Computed values

r²SCAN+rVV10 predicts that an N atom (in C3H10NOSi; bonded to 2 C and Si; accepting an H bond from O) of the adsorbed product of the step O-SiMe2(NMe2)* + H2O → O-SiMe(NMe2)(OH)* + CH4 (earlier: SiMe2(NMe2)2 binds at O-H and loses NMe2 as HNMe2) on OH-terminated α-cristobalite SiO2(101) bearing 4.9 single Si–OH groups per square nanometer (θ = 0.61 nm⁻²) (remark: the product may have lower forms) has a d_min(N–C) of 1.46 Å, a max. N-C bond distance of 1.47 Å, a bonded N–Si distance of 1.73 Å, an acceptor···H separation in the H bond accepted from O–H of 2.01 Å and a z coordinate relative to the highest non-hydrogen atom of the slab without adsorbate of 1.7 Å.